formula, space group, case, functional, result
PdNiGe2, P21/m, -3% biaxial strain in the (010) plane, PBEsol, longest Ge–X distance (X = first-shell neighbor) 2.795 Å; (010) out-of-plane strain 4.332 %
Si8C7Ge, Pm, -0.5% biaxial strain in the (001) plane, PBE, longest Ge–X distance (X = first-shell neighbor) 2.256 Å; (001) out-of-plane strain 0.148 %
GeSi2, C2/m, -1.5% biaxial strain in the (001) plane, PBEsol, longest Ge–X distance (X = first-shell neighbor) 2.436 Å; (001) out-of-plane strain 0.992 %
Sn2GeSiO8, Cmm2, +3% biaxial strain in the (010) plane, PBE, longest Ge–X distance (X = first-shell neighbor) 2.067 Å; (010) out-of-plane strain -1.016 %
HfSn2GeO8, Pmmm, +0.8% biaxial strain in the (100) plane, PBEsol, longest Ge–X distance (X = first-shell neighbor) 1.980 Å; (100) out-of-plane strain -0.521 %
Ge2Si, Pmn21, -, LDA, longest Ge–X distance (X = first-shell neighbor) 2.435 Å
GeSi5, C2/m, +3.6% biaxial strain in the (100) plane, PBEsol, longest Ge–X distance (X = first-shell neighbor) 2.447 Å; (100) out-of-plane strain -2.509 %
Co6GeSi5, Pmm2, -, PBEsol, longest Ge–X distance (X = first-shell neighbor) 2.735 Å
ordered Ge0.5Si0.5O2, P21, -0.5% biaxial strain in the (001) plane, PBEsol, longest Ge–X distance (X = first-shell neighbor) 1.756 Å; (001) out-of-plane strain 0.056 %
SnSi5Ge6, Pmm2, -0.5% uniaxial strain along [100], PBEsol, longest Ge–X distance (X = first-shell neighbor) 2.609 Å; mean lateral strain ε_lat 0.102 %
Ge3Si3N8, Cc, +3% biaxial strain in the (010) plane, PBE, longest Ge–X distance (X = first-shell neighbor) 1.911 Å; (010) out-of-plane strain -2.027 %